Computed values

[CHGNet 0.3.0 (machine-learned potential)] L12 Cu3Pd in Pm-3m, #221, -0.8% biaxial strain in the (001) plane: strain energy per atom = 0.418 meV per atom, mean in-plane stress (negative in compression) = -0.672 GPa
[SCAN] antifluorite Na2Te, -0.8% uniaxial strain along [110]: strain energy per atom = 0.317 meV per atom, σ (uniaxial, tension positive) = -0.396 GPa
[MACE-MPA-0 (machine-learned potential)] diamond-cubic Ge, +0.75% biaxial strain in the (001) plane: strain energy per atom = 0.948 meV per atom, mean in-plane stress (negative in compression) = 0.858 GPa
[PBEsol+D3] AlCaSiH in P3m1, #156, -2% biaxial strain in the (0001) plane: strain energy per atom = 7.978 meV per atom, mean in-plane stress (negative in compression) = -3.884 GPa
[rigid-ion Morse (force field)] SnGeO4 in I-4m2, #119, -4.5% biaxial strain in the (100) plane: strain energy per atom = 61.61 meV per atom, mean in-plane stress (negative in compression) = -20.69 GPa
[EDIP (force field)] 2H-SiC in P63mc, #186, -2.25% biaxial strain in the (10-10) plane: strain energy per atom = 16.50 meV per atom, mean in-plane stress (negative in compression) = -11.63 GPa
[SevenNet-0 (machine-learned potential)] NiSi3P4 in I-42m, #121, -1% biaxial strain in the (001) plane: strain energy per atom = 0.681 meV per atom, mean in-plane stress (negative in compression) = -0.604 GPa
[DFT-r2SCAN] zinc-blende CdTe in F-43m, +3% biaxial strain in the (001) plane: strain energy per atom = 6.954 meV per atom, mean in-plane stress (negative in compression) = 1.085 GPa
[BKS (force field)] stishovite (SiO2) in P42/mnm, #136, +2% uniaxial strain along [110], other dimensions held: strain energy per atom = 6.422 meV per atom, σ (uniaxial, tension positive) = 13.01 GPa
[GFN1-xTB (tight binding)] GaInN2 in R-3m, #166, +2% uniaxial strain along [0001]: strain energy per atom = 1.884 meV per atom, σ (uniaxial, tension positive) = 2.424 GPa
[vdW-DF] Al in Fm-3m, #225, -2% uniaxial strain along [001] (remark: doubtful): strain energy per atom = 2.436 meV per atom
[PET-MAD-S 1.6 (machine-learned potential)] PbSb2O6 in P-31m, #162, -1% biaxial strain in the (0001) plane: strain energy per atom = 2.677 meV per atom, mean in-plane stress (negative in compression) = -2.907 GPa